Computed values

According to HSE06 on r2SCAN+rVV10 geometries, a freestanding ZrO<sub>2</sub> membrane with (001) faces and 8 cation layers, derived from the centrosymmetric Pbcn polymorph (indices based on a 5.0 × 5.6 × 5.2 Å unit cell, bare surfaces) (remark: not checked against measurements) has an E<sub>rel</sub> of the parent crystal (reference: bulk monoclinic P21/c) of 112.1 meV per cation.

At the r2SCAN+rVV10 level, a freestanding Hf<sub>0.5</sub>Zr<sub>0.5</sub>O<sub>2</sub> membrane with (001) faces and 6 cation layers, derived from the tetragonal P42/nmc polymorph (indices in the a, b, c = 3.6, 3.6, 5.2 Å setting, Hf/Zr alternating plane by plane, after adsorption of 1 HCl per side per 26 Å² cell) (remark: not checked against measurements) shows an E<sub>rel</sub> of the parent crystal (reference: bulk monoclinic P21/c) of 94.5 meV per cation.

According to HSE06 on r2SCAN+rVV10 geometries, a freestanding HfO<sub>2</sub> membrane with (112) faces and 4 cation layers, derived from the tetragonal P42/nmc polymorph (indices based on a 3.6 × 3.6 × 5.2 Å unit cell, bare surfaces) (remark: not checked against measurements) has an E<sub>rel</sub> of the parent crystal (reference: bulk monoclinic P21/c) of 154.7 meV per cation.